DFT results

Compound & Space group & Functional & Result \\
\hline
Hf$_3$STe$_5$ & P3m1, no. 156 & r²SCAN+rVV10 & C$_{33}$ 34.83 GPa; C$_{44}$ 12.06 GPa; VRH Poisson's ratio 0.207 \\
BaHgAsH & P4/nmm, no. 129 & PBEsol & C$_{33}$ 37.99 GPa; C$_{44}$ 20.79 GPa; VRH Poisson's ratio 0.305; longitudinal wave speed c$_L$ in a polycrystal 2.874 km s⁻¹; transverse elastic wave velocity in the polycrystal 1.524 km s⁻¹; Debye temperature (elastic) 182.0 K \\
TaSi$_2$C$_3$ & P6$_3$mc, no. 186 & HSE06 & C$_{33}$ 489.8 GPa; C$_{44}$ 68.28 GPa; VRH Poisson's ratio 0.273; longitudinal wave speed c$_L$ in a polycrystal 7.631 km s⁻¹; transverse elastic wave velocity in the polycrystal 4.261 km s⁻¹; Debye temperature (elastic) 624.5 K \\
WNiGa & P$\bar{6}$2m, no. 189 & PBEsol & C$_{33}$ 256.3 GPa; C$_{44}$ 110.9 GPa; VRH Poisson's ratio 0.378; longitudinal wave speed c$_L$ in a polycrystal 4.905 km s⁻¹; transverse elastic wave velocity in the polycrystal 2.174 km s⁻¹; Debye temperature (elastic) 308.8 K \\
WPd$_3$ & P6$_3$/mmc, no. 194 & HSEsol & C$_{33}$ 471.7 GPa; C$_{44}$ 80.61 GPa; VRH Poisson's ratio 0.334; longitudinal wave speed c$_L$ in a polycrystal 5.247 km s⁻¹; transverse elastic wave velocity in the polycrystal 2.621 km s⁻¹; Debye temperature (elastic) 360.0 K \\
ordered Zr$_2$Sn$_{0.75}$Ge$_{0.25}$ & P422, no. 89 & HSE06 & C$_{33}$ 229.1 GPa; C$_{44}$ 95.88 GPa; VRH Poisson's ratio 0.217; longitudinal wave speed c$_L$ in a polycrystal 5.490 km s⁻¹; transverse elastic wave velocity in the polycrystal 3.300 km s⁻¹; Debye temperature (elastic) 387.6 K \\
Ti$_3$ZnO & P6$_3$/mmc, no. 194 & PBEsol & C$_{33}$ 249.8 GPa; C$_{44}$ 35.89 GPa; VRH Poisson's ratio 0.334; longitudinal wave speed c$_L$ in a polycrystal 6.293 km s⁻¹; transverse elastic wave velocity in the polycrystal 3.146 km s⁻¹; Debye temperature (elastic) 443.5 K \\
BaLaCu$_2$Bi$_2$ & P$\bar{3}$m1, no. 164 & HSE06 & C$_{33}$ 66.51 GPa; C$_{44}$ 30.64 GPa; VRH Poisson's ratio 0.251; longitudinal wave speed c$_L$ in a polycrystal 3.384 km s⁻¹; transverse elastic wave velocity in the polycrystal 1.951 km s⁻¹; Debye temperature (elastic) 211.0 K \\
Ti$_3$Co$_2$Ag$_3$ & P$\bar{6}$2m, no. 189 & PBEsol & C$_{33}$ 259.3 GPa; C$_{44}$ 46.69 GPa; VRH Poisson's ratio 0.320; longitudinal wave speed c$_L$ in a polycrystal 5.386 km s⁻¹; transverse elastic wave velocity in the polycrystal 2.774 km s⁻¹; Debye temperature (elastic) 378.0 K \\
YZr2B6 & P6/mmm & PBEsol & C$_{33}$ 411.9 GPa; C$_{44}$ 234.8 GPa; VRH Poisson's ratio 0.132; longitudinal wave speed c$_L$ in a polycrystal 9.352 km s⁻¹; transverse elastic wave velocity in the polycrystal 6.089 km s⁻¹; Debye temperature (elastic) 904.7 K \\
Pt$_4$Pd$_3$Al & I4/mmm, no. 139 & PBEsol & C$_{33}$ 306.8 GPa; C$_{44}$ 95.32 GPa; VRH Poisson's ratio 0.359; longitudinal wave speed c$_L$ in a polycrystal 4.596 km s⁻¹; transverse elastic wave velocity in the polycrystal 2.154 km s⁻¹; Debye temperature (elastic) 295.5 K \\
Lu2IrNi3 & R-3m & PBEsol & C$_{33}$ 272.8 GPa; C$_{44}$ 64.26 GPa; VRH Poisson's ratio 0.327; longitudinal wave speed c$_L$ in a polycrystal 4.367 km s⁻¹; transverse elastic wave velocity in the polycrystal 2.216 km s⁻¹; Debye temperature (elastic) 300.9 K \\
chalcopyrite MgSnAs$_2$ & - & PBEsol & C$_{33}$ 68.07 GPa; C$_{44}$ 30.49 GPa; VRH Poisson's ratio 0.316; longitudinal wave speed c$_L$ in a polycrystal 4.256 km s⁻¹; transverse elastic wave velocity in the polycrystal 2.207 km s⁻¹; Debye temperature (elastic) 243.4 K \\
Pd8Ga & I4/mmm & PBEsol & C$_{33}$ 236.7 GPa; C$_{44}$ 81.56 GPa; VRH Poisson's ratio 0.381; longitudinal wave speed c$_L$ in a polycrystal 4.774 km s⁻¹; transverse elastic wave velocity in the polycrystal 2.097 km s⁻¹; Debye temperature (elastic) 289.6 K \\
CoCuAl4 & R-3m & HSE06 & C$_{33}$ 168.8 GPa; C$_{44}$ 41.20 GPa; VRH Poisson's ratio 0.307; longitudinal wave speed c$_L$ in a polycrystal 6.407 km s⁻¹; transverse elastic wave velocity in the polycrystal 3.383 km s⁻¹; Debye temperature (elastic) 453.0 K \\
SnNb2GaSb2 & P-4m2 & HSE06 & C$_{33}$ 282.3 GPa; C$_{44}$ 85.97 GPa; VRH Poisson's ratio 0.222; longitudinal wave speed c$_L$ in a polycrystal 5.397 km s⁻¹; transverse elastic wave velocity in the polycrystal 3.227 km s⁻¹; Debye temperature (elastic) 391.1 K \\
Y$_2$ScGaN & P4/mmm, no. 123 & PBEsol & C$_{33}$ 212.7 GPa; C$_{44}$ 74.49 GPa; intraband plasma frequency ω$_p$ (isotropic average) 3.119 eV; ab-plane unscreened plasma frequency 3.161 eV; c-axis unscreened plasma energy 3.031 eV; direction-averaged resistivity scaling figure of merit (ρ$_{0λ}$) 21.26 10⁻¹⁶ Ω m² \\
TiTaNbC3 & P-3m1 & PBEsol & C$_{33}$ 555.4 GPa; C$_{44}$ 244.2 GPa; VRH Poisson's ratio 0.208; longitudinal wave speed c$_L$ in a polycrystal 8.069 km s⁻¹; transverse elastic wave velocity in the polycrystal 4.901 km s⁻¹; Debye temperature (elastic) 733.0 K \\
Ga$_4$NP$_2$Sb & P3m1, no. 156 & HISS & C$_{33}$ 208.9 GPa; C$_{44}$ 44.78 GPa; VRH Poisson's ratio 0.297; Vickers hardness (empirical model) 6.508 GPa; longitudinal wave speed c$_L$ in a polycrystal 5.424 km s⁻¹; transverse elastic wave velocity in the polycrystal 2.915 km s⁻¹ \\
CaYAg$_2$Ge$_2$ & P$\bar{3}$m1, no. 164 & r2SCAN & C$_{33}$ 76.38 GPa; C$_{44}$ 35.57 GPa; VRH Poisson's ratio 0.249; longitudinal wave speed c$_L$ in a polycrystal 4.394 km s⁻¹; transverse elastic wave velocity in the polycrystal 2.541 km s⁻¹; Debye temperature (elastic) 300.9 K \\
NbWS$_2$Te$_2$ & P$\bar{6}$m2, no. 187 & rVV10 & C$_{33}$ 54.35 GPa; C$_{44}$ 12.76 GPa; VRH Poisson's ratio 0.273 \\
Y$_2$Au$_2$Te & P$\bar{6}$m2, no. 187 & r2SCAN & C$_{33}$ 86.94 GPa; C$_{44}$ 7.59 GPa; VRH Poisson's ratio 0.407; longitudinal wave speed c$_L$ in a polycrystal 3.228 km s⁻¹; transverse elastic wave velocity in the polycrystal 1.280 km s⁻¹; Debye temperature (elastic) 144.4 K \\
Nb2SnS3Se3 & P3m1 & rVV10 & C$_{33}$ 46.80 GPa; C$_{44}$ 13.30 GPa; VRH Poisson's ratio 0.249 \\
CdZn$_6$Te$_7$ & R3m, no. 160 & r2SCAN & C$_{33}$ 91.49 GPa; C$_{44}$ 19.73 GPa; VRH Poisson's ratio 0.294; longitudinal wave speed c$_L$ in a polycrystal 3.732 km s⁻¹; transverse elastic wave velocity in the polycrystal 2.014 km s⁻¹; Debye temperature (elastic) 216.7 K \\